Calculated properties

The (10-13) surface of MnFeAl (P63/mmc) was studied in r2SCAN meta-GGA (remark: perhaps lowered by a distortion), where its surface formation energy equals 1.94 J m-2. Within r2SCAN+rVV10, the CsCl-type ScPd(2 1 1) surface is found to have a surface formation energy of 1.67 J m-2. Within r2SCAN meta-GGA, the TaNb₂O₆(0 0 1) surface (#136) is found to have a surface formation energy of 1.30 J m-2. the Pd₄Cu₃Si(0 0 1) surface (#139) was studied in r2SCAN meta-GGA, where its surface formation energy equals 1.65 J m-2.